Computed values

[r²SCAN+SOC] KCu2NbS4 in Ama2, electrons in the conduction band: 600 K Seebeck coefficient when doped to 1e+18 carriers per cubic centimeter = -756 uV/K, 600 K Seebeck coefficient when doped to 1e+19 carriers per cubic centimeter = -558 uV/K, 600 K Seebeck coefficient when doped to 1e+20 carriers per cubic centimeter = -360 uV/K, 600 K Seebeck coefficient when doped to 1e+21 carriers per cubic centimeter = -159 uV/K